First-principles data

Cu₂InSe₂S (Cc) by PET-OMat-S (machine-learned potential) (remark: without LO-TO splitting) -> highest-frequency Γ mode without LO–TO splitting 293 cm⁻¹